At the DFT (LDA) level, ScCdInO₄ in R3m shows an a of 3.424 Å, a lattice parameter c of 27.55 Å, a ρ of 5.987 g/cc and a nearest-neighbor distance averaged over all atoms of 2.088 Å.

At the DFT-PBE level, pyrite-type ruthenium(IV) sulfide in Pa3̄ (P1 starting geometry) (remark: doubtful: it includes the strain energy of another functional's geometry) shows a relative energy (pyrite phase = 0) of -0.040 meV/atom.